DFT results

We ran DFT-LDA on the (0001) surface plane of hcp elemental cadmium (15.9-Å-thick slab) (remark: doubtful: the k-mesh, or the interpolation on it, may be too coarse) and found that its density of states within about 0.2 eV of the Fermi level is 0.170 states/eV per atom.
We ran GGA-PBE on the (110) surface of NbRu2Al [P4/mmm] (4.4 Å film) and found that its density of states within about 0.2 eV of the Fermi level is 0.991 states/eV per atom.
We ran GGA-PBE on the (11-20) surface of Ga2CO [P3m1] (8.3 Å film) (remark: doubtful) and found that its density of states within about 0.2 eV of the Fermi level is 0.112 states/eV per atom.
We ran DFT-LDA on the (010) surface of TiNbB2 [Amm2] (4.9 Å film) and found that its density of states within about 0.2 eV of the Fermi level is 0.992 states/eV per atom.
When FeB-type titanium monoboride is calculated with DFT-LDA, the density of states within about 0.2 eV of the Fermi level is 0.519 states/eV per atom.
We ran r2SCAN meta-GGA on the (100) surface plane of tetragonal Ru2SrAs2 [I4/mmm, No. 139] (8.3-Å-thick slab) and found that its density of states within about 0.2 eV of the Fermi level is 0.747 states/eV per atom.
When a thin film exposing the (100) face of titanium monosilicide (TiSi) (thickness ≈ 10 Å, Cu substituted for the outermost Si) is calculated with WC, the density of states within about 0.2 eV of the Fermi level is 0.787 states/eV per atom, the spin polarisation near the Fermi level is 23.88 % and the largest spin moment on one atom is 0.710 μB.
We ran GGA-PBEsol on the (111) surface plane of L12 Ru3Nb (9.0-Å-thick slab) and found that its density of states within about 0.2 eV of the Fermi level is 1.055 states/eV per atom.
We ran PW91 on the (10-10) surface of NiAs-type VP [P63/mmc] (5.4 Å film) and found that its density of states within about 0.2 eV of the Fermi level is 0.962 states/eV per atom.
We ran r²SCAN+rVV10 on monoclinic VHfSe4 [P2/m, No. 10] and found that its density of states within about 0.2 eV of the Fermi level is 0.352 states/eV per atom, its spin polarisation near the Fermi level is 63.66 % and its largest spin moment on one atom is 1.476 μB.
When the (11-20) surface plane of rhombohedral LiGeSi [R3m, No. 160] (5.8-Å-thick slab) is calculated with RPBE+D3, the density of states within about 0.2 eV of the Fermi level is 0.255 states/eV per atom.
When a thin film exposing the (100) face of tantalum monoarsenide (TaAs) (thickness ≈ 9 Å, P substituted for the outermost As) is calculated with SCAN, the density of states within about 0.2 eV of the Fermi level is 0.536 states/eV per atom.
We ran GGA-PBEsol on the (11-20) surface plane of trigonal In2AuNi2 [P3m1, No. 156] (6.4-Å-thick slab) and found that its density of states within about 0.2 eV of the Fermi level is 0.592 states/eV per atom.
We ran GGA-PBE on the (010) surface of PdNiSi2 [Pmc21] (17.5 Å film) and found that its density of states within about 0.2 eV of the Fermi level is 0.406 states/eV per atom.
When the (100) surface plane of tetragonal Cu2LaGe2 [I4/mmm, No. 139] (8.5-Å-thick slab) is calculated with GGA-PBEsol, the density of states within about 0.2 eV of the Fermi level is 0.523 states/eV per atom.
We ran GGA-PBEsol on the (001) surface of Pt2Mo-type VNi2 [Immm] (11.3 Å film) and found that its density of states within about 0.2 eV of the Fermi level is 1.216 states/eV per atom.
We ran r2SCAN meta-GGA on hexagonal ReTiSi [P-62m, No. 189] and found that its density of states within about 0.2 eV of the Fermi level is 0.217 states/eV per atom.
When the (010) surface plane of monoclinic PtIrGeSi [P2_1/m, No. 11] (5.4-Å-thick slab) is calculated with GGA-PBEsol, the density of states within about 0.2 eV of the Fermi level is 0.482 states/eV per atom.
When monoclinic Cu4AgNi [Cm, No. 8] is calculated with GGA-PBE, the density of states within about 0.2 eV of the Fermi level is 0.419 states/eV per atom.
We ran DFT-LDA on a (100) film of WGeSi (about 8 Å thick, with Pt for the outermost Ge) and found that its density of states within about 0.2 eV of the Fermi level is 0.718 states/eV per atom.
We ran RPBE on a thin film exposing the (101) face of ZnPd (thickness ≈ 9 Å, Hg substituted for the outermost Zn) and found that its density of states within about 0.2 eV of the Fermi level is 0.300 states/eV per atom.
We ran GGA-PBE on tetragonal Fe2KAs2 [I4/mmm, No. 139] and found that its density of states within about 0.2 eV of the Fermi level is 0.828 states/eV per atom, its spin polarisation near the Fermi level is -64.73 % and its largest spin moment on one atom is 0.961 μB.
When the (010) surface of TaWSi4 [Cmmm] (8.0 Å film) is calculated with PW91, the density of states within about 0.2 eV of the Fermi level is 0.381 states/eV per atom.
When the (0001) surface plane of rhombohedral elemental bismuth (15.5-Å-thick slab) is calculated with revPBE (remark: doubtful), the density of states within about 0.2 eV of the Fermi level is 0.118 states/eV per atom.